First-principles data

rev-vdW-DF2 gives CHOH adsorbed on Si-terminated ZrSi2(021) (axes c < a < b) (remark: this method missed its lab check) a formation energy (against CH4(g), H2O(g) and H2(g)) of 1.28 eV.